Simulation summary

PBEsol gives monoclinic Ti3W5 [No. 6] a phonon-limited resistivity at 300 K of 103.2 μΩ cm. HSE06 predicts that cubic Mg3BaO4 [No. 221] has a calculated band gap of 1.61 eV.